First-principles data

Crystal & Space group & System & Theory & Remark & Result \\
\hline
orthorhombic IrPdSi2 & #31 & biaxially strained by +1.5% in the (001) plane & DFT (r2SCAN) & - & DOS within ~0.2 eV of E_F 0.157 states/eV per atom; ΔE vs. the undeformed cell 6.811 meV atom⁻¹; average of the two in-plane principal stresses (tension taken as positive) 4.933 GPa \\
orthorhombic ScTaGe4 & #22 & +1.6% uniaxial strain parallel to [100] & DFT (r2SCAN) & - & DOS within ~0.2 eV of E_F 0.324 states/eV per atom \\
vacancy-ordered double perovskite cesium hexachlorotungstate(IV) & - & - & DFT-PBE & - & DOS within ~0.2 eV of E_F 1.470 states/eV per atom; G_VRH 4.27 GPa; Young's modulus (Voigt–Reuss–Hill average) 11.05 GPa; elastic stiffness coefficient c11 13.38 GPa; elastic stiffness coefficient c12 6.69 GPa; elastic stiffness coefficient c44 5.03 GPa \\
A15 Nb3Pt & - & under biaxial strain of +3% in the (111) plane, other dimensions fixed & DFT-PBE & - & DOS within ~0.2 eV of E_F 1.305 states/eV per atom \\
monoclinic CoPt2NiSi4 & #6 & biaxially strained by -1% in the (010) plane & DFT (r2SCAN) & doubtful: the average over energy may be far from the value at the Fermi level itself, and can even change the other way & DOS within ~0.2 eV of E_F 0.278 states/eV per atom \\
orthorhombic LaSrBi & #44 & - & PW91 & - & DOS within ~0.2 eV of E_F 1.130 states/eV per atom \\
trigonal Zn3SiS & #156 & - & DFT-PBEsol & - & DOS within ~0.2 eV of E_F 0.171 states/eV per atom \\
monoclinic ordered GaP0.25Sb0.75 & #8 & - & DFT (r2SCAN) & doubtful & DOS within ~0.2 eV of E_F 0.015 states/eV per atom \\